DFT results

r2SCAN+rVV10 predicts that ZrTi2Sr3O9 in P-3m1 has a heat of formation of -3.55 eV atom⁻¹.
LDA predicts that Al2Ca3As4 in C2/c (+2.4% (010) biaxial strain) has a calculated minimum direct energy gap of 1.137 eV.
r2SCAN gives WHfS2Se2 in C2/m a calculated bandgap of 0.00 eV.
PBEsol gives hexagonal perovskite NiBaO3 (under uniaxial strain of -1% in the [0001] direction) (remark: without LO-TO splitting) a highest optical phonon frequency at Γ of 651 cm-1.
PBEsol gives HfNbSnC in P-3m1 a heat of formation of -0.70 eV atom⁻¹.
HLE17 gives GeZr3C3Sn in Pmm2 a near-Fermi-level density of states (DOS, window half-width ≈ 0.2 eV) of 0.457 states/eV per atom.
r2SCAN predicts that Mo4Se7S in Cm (in the unit cell of Zr4Se7S) has a net magnetization of 0.18 μ_B/atom.
r2SCAN+D3(BJ)+SOC predicts that 1T-VTe2 in P-3m1 (-3% biaxial strain in the (0001) plane) has a net magnetization of 0.46 μ_B/atom.
PET-OMat-S (machine-learned potential) predicts that InLa2Te in P4/mmm (remark: without LO-TO splitting) has a highest optical phonon frequency at Γ of 130 cm-1.
r2SCAN gives Tl2H2IBr3 in Fmm2 a harmonic average of the effective mass of holes over crystal directions of 0.552 m₀, a frequency of the highest optical mode at Γ in the computed cell of 1165 cm-1 and a formation energy referenced to the I4/mcm phases of TlHBr2 and TlHI2 of 3.886 meV/atom.
DSH predicts that Li2Ba2ZrS5 in C2/m (+0.5% biaxial strain in the (001) plane) has a calculated bandgap of 2.51 eV.
r2SCAN gives PdMoTi2 in Fm-3m (remark: without LO-TO splitting) a highest optical phonon frequency at Γ of 262 cm-1.
WC gives ZrBi2BaO6 in R-3 (at p = 3 GPa) an atomic volume of 16.7 Å³/atom.
HSE06 gives AgSbO3 in C2/m a calculated bandgap of 1.91 eV. Experimentally, AgSbO3 (phase not stated) has a band gap of 2.3 eV.
HSE06 gives AlGa2ZnCa in F222 a calculated bandgap of 0.00 eV.
PET-OMat-S (machine-learned potential) gives Ti3ZnCu2Ga6 in C2/m a Voigt–Reuss–Hill shear modulus of 61.10 GPa, an E_VRH of 153.9 GPa, a frequency of the highest optical mode at Γ in the computed cell of 282.3 cm-1, a formation energy referenced to the P4/mmm phases of TiZnGa2 and TiCuGa2 of -10.15 meV/atom, a Poisson's ratio (Voigt–Reuss–Hill average) of 0.259 and a polycrystalline P-wave velocity of 5.175 km s⁻¹.
r2SCAN predicts that In5Sn in Cmmm has a unit-cell parameter a of 4.889 Å, a lattice parameter b of 14.87 Å, a lattice parameter c of 4.373 Å, a ρ_calc of 7.240 g/cm^3 and a ⟨d_NN⟩ of 3.280 Å.
PET-OMat-S (machine-learned potential) gives AuSc3 in Pm-3n a polycrystalline P-wave velocity of 3.707 km s⁻¹, a polycrystalline shear wave velocity of 1.398 km s⁻¹ and a Debye temperature from elastic constants of 170.9 K.
PBEsol+DMFT gives GaNiLa2 in R3m a largest persistent d-electron local moment in the paramagnet of 0.084 μ_B, a largest unscreened (instantaneous) d-shell local moment of 1.032 μ_B and a m*/m_band of 1.088.
PBEsol predicts that AlAgGeO4 in I-4 (remark: doubtful: two programs disagree under PBEsol) has a basal-plane (⊥ c) lattice thermal conductivity at T = 300 K of 2.188 W m-1 K-1.
HSE03 predicts that HfSc2N in Immm has a calculated bandgap of 0.00 eV.
PBEsol+SOC predicts that CuCaTeF in P4/nmm (+0.75% (001) biaxial strain) has a lowest zone-centre optic mode frequency (negative when imaginary) of 34.84 cm-1.
HSE06 gives CdPb4S2Se3 in Imm2 a calculated minimum direct energy gap of 1.297 eV.
PBEsol gives LuNaTe2 in R-3m an atomic volume of 29.7 Å³/atom.
HSE06+BSE gives SrCaO4 in C2 a lowest direct exciton binding energy of 2.908 eV, an energy of the first bright exciton of 4.718 eV and an index of refraction at 589 nm (excitons included) of 1.813.
r2SCAN predicts that PtSeTe in P-3m1 (uniaxial ε_[1-100] = -2.25%, ε_⊥ = 0) has a near-Fermi-level density of states (DOS, window half-width ≈ 0.2 eV) of 0.358 states/eV per atom.
PBEsol predicts that InKS in P21/m (remark: doubtful) has a mean electronic dielectric constant ε_∞ of 7.567 and a polarization-averaged long-wavelength refractive index of 2.751.
r2SCAN predicts that BaRaCaSO6 in F-43m has an electron effective mass m* of 0.49 m₀.
r2SCAN+D3(BJ) gives In2ZnO4 in R3m a lowest zone-centre optic mode frequency (negative when imaginary) of 75.99 cm-1.
optB88-vdW predicts that AlZn3 in C2/m (-1% (010) biaxial strain) has a near-Fermi-level density of states (DOS, window half-width ≈ 0.2 eV) of 0.280 states/eV per atom and an avg. Fermi velocity v_F of 13.68 10⁵ m/s.
PBEsol predicts that Nb4CSb2P in P-3m1 (on the lattice of Zr4CSb2P) has a calculated bandgap of 0.00 eV.
HSE06 predicts that Bi4Ir4Se3S in R3 has a ρ_calc of 12.65 g/cm^3, a ⟨d_NN⟩ of 2.561 Å, a unit-cell parameter a of 8.834 Å, a lattice parameter c of 10.92 Å, a mean Se–neighbor distance (4 nearest neighbors) of 2.579 Å and a mean S–neighbor distance (4 nearest neighbors) of 2.529 Å.